| formula | space group | system | method | density of states within about 0.2 eV of the Fermi energy [states/eV per atom] | spin polarisation of the electronic states near the Fermi level [%] | highest spin magnetic moment among all atomic sites [μB] |
|---|---|---|---|---|---|---|
| B2 GdAl | - | (110) slab, film thickness 5.1 Å | r2SCAN | 0.730 | 23.67 | 7.021 |
| FeCo₃Ge | Cmcm, orthorhombic | (001) slab, film thickness 7.9 Å | PBEsol | 0.835 | -52.47 | 2.894 |